We ran r²SCAN+U on Fe6O7F5 (Pm) and found that its hole mass (along [101]) is 0.78 m_e, its hole mass (along b) is 2.3 m_e and its hole mass (along [10−1]) is 13 m_e. When BiSbTe3 (R-3m) is measured, the hole mass is 0.14 m_e (single crystal, cyclotron mass, p-type metallic sample, Shubnikov-de Haas oscillations). We ran r²SCAN+rVV10 on BiSbTe3 (R3m) and found that its hole mass (in the ab plane) is 0.16 m_e and its hole mass (along c) is 0.40 m_e. We ran r²SCAN+U on Ba2ScWO6 (C2/m) and found that its hole mass (along b) is 0.81 m_e and its hole mass (at 13° from c) is 31 m_e. We ran DFT-r2SCAN on Ba5Zn2(BO3)4F2 (C2/c) and found that its hole mass (along b) is 17 m_e and its hole mass (at 6° from the normal to the ab plane) is 23 m_e. When Na3TlAt4 (Cmmm) is calculated with r²SCAN+rVV10, the hole mass (along a) is 0.59 m_e, the hole mass (along c) is 1.4 m_e and the hole mass (along b) is 6.8 m_e. When C6H5N3OS (P21) is calculated with r²SCAN+rVV10, the hole mass (along b) is 5.2 m_e and the hole mass (at 25° from the normal to the bc plane) is 14 m_e. When FeSrF5 (C2/c) is calculated with r²SCAN+U, the hole mass (along b) is 3.0 m_e. We ran DFT-r2SCAN on AlRbSi3O8 (P-1) and found that its hole mass (at 7° from [111]) is 3.4 m_e and its hole mass (at 10° from [1−1−1]) is 14 m_e. We ran r²SCAN+rVV10 on C7H3BrFNO3 (P21) and found that its hole mass (along b) is 3.6 m_e and its hole mass (along a) is 7.0 m_e. When C2H5O6P (P21/c) is calculated with r²SCAN+rVV10, the hole mass (along b) is 5.1 m_e. We ran DFT-r2SCAN on NpBa2O2N2 (I4/mmm) and found that its hole mass (in the ab plane) is 0.31 m_e. We ran DFT-r2SCAN on LuHPo (P-6m2) and found that its hole mass (in the ab plane) is 0.18 m_e and its hole mass (along c) is 0.89 m_e. We ran DFT-r2SCAN on CrBeTlS3 (Cmcm) and found that its hole mass (along c) is 0.47 m_e, its hole mass (along b) is 0.47 m_e and its hole mass (along a) is 1.6 m_e. We ran r²SCAN+rVV10 on MgAgYTe3 (P21/m) and found that its hole mass (along b) is 0.20 m_e, its hole mass (at 2° from a) is 1.1 m_e and its hole mass (at 2° from the normal to the ab plane) is 2.0 m_e. When FeRbTeO6 (P312) is calculated with r²SCAN+U, the hole mass (in the ab plane) is 7.3 m_e and the hole mass (along c) is 29 m_e. When KLa(SO4)2·H2O (P3221) is calculated with DFT-r2SCAN, the hole mass (in the ab plane) is 8.0 m_e. We ran r²SCAN+rVV10 on C10H17NO (P-1) and found that its hole mass (at 22° from the normal to the bc plane) is 2.1 m_e and its hole mass (at 13° from c) is 20 m_e. We ran r²SCAN+rVV10 on C32H28Cl2CuN4 (P-1) and found that its hole mass (at 7° from [110]) is 38 m_e. When MnCaLiCl5 (C2/c) is calculated with r²SCAN+U+rVV10, the hole mass (along a) is 5.2 m_e and the hole mass (along b) is 6.0 m_e. We ran DFT-r2SCAN on Na2In2(HPO4)4·H2O (P-1) and found that its hole mass (at 6° from c) is 4.5 m_e and its hole mass (at 27° from [11−1]) is 36 m_e. When Pr3NS3 (Pnma) is calculated with DFT-r2SCAN, the hole mass (along c) is 1.1 m_e, the hole mass (along b) is 2.3 m_e and the hole mass (along a) is 2.6 m_e. We ran DFT-r2SCAN on RhLi5O4 (P2/m) and found that its hole mass (along b) is 2.2 m_e, its hole mass (at 15° from [10−1]) is 3.5 m_e and its hole mass (at 19° from [101]) is 7.4 m_e. We ran r²SCAN+rVV10 on GdNa3I6 (C2) and found that its hole mass (normal to the ab plane) is 0.90 m_e, its hole mass (along a) is 2.3 m_e and its hole mass (along b) is 3.0 m_e. We ran DFT-r2SCAN on KSb3O4Cl2 (Amm2) and found that its hole mass (along b) is 0.97 m_e, its hole mass (along c) is 2.1 m_e and its hole mass (along a) is 4.4 m_e.